Computed values

Q: What does DFT-r2SCAN give for a Ga atom (bonded to 4 O; 2.43 Å from the defect) at an O vacancy (charge +2; the missing O was bonded to 1 Ga and 3 Zn; nearest metals Zn at 1.7 Å, Zn at 2.4 Å, Ga at 2.4 Å, Zn at 3.0 Å and Ga at 3.3 Å) in amorphous In-Ga-Zn-O (In:Ga:Zn = 1:1:2) (remark: such values missed their lab check; a learned potential made the glass; includes a lasting rearrangement of the glass)?
A: The quadrupole coupling C_Q of ⁷¹Ga is 36.0 MHz and the field-gradient asymmetry η is 0.27.

Task: estimate the PBEsol on HSE06 geometries result for Sn on P's site in zinc-blende GaP [F-43m] (charge +1, spin 1, about C3v symmetry, nucleus: Sn with 4 Ga at 2.53 to 2.65 Å, part of the defect and with the most spin) (remark: the ground state is unsure; the isotropic part lacks core polarization).
Answer: isotropic ¹¹⁹Sn hyperfine coupling a 65.9 MHz and axial ¹¹⁹Sn hyperfine coupling b (A∥ = a + 2b) 121 MHz